Simulation summary

r²SCAN gives Cu₂MgMnS₄ (space group I-42m) an elastic modulus c11 of 83.1 GPa, an elastic modulus c12 of 66.9 GPa, an elastic modulus c13 of 62.6 GPa, an elastic modulus c33 of 85.8 GPa, an elastic modulus c44 of 25.9 GPa and an elastic modulus c66 of 29.3 GPa.

r2SCAN+U gives Ni₅Sb(PO₄)₆ (space group R3) an elastic modulus c11 of 175 GPa, an elastic modulus c12 of 65.8 GPa, an elastic modulus c13 of 68.3 GPa, an elastic modulus c33 of 186 GPa, an elastic modulus c44 of 44.1 GPa and an elastic modulus c14 of 2.9 GPa.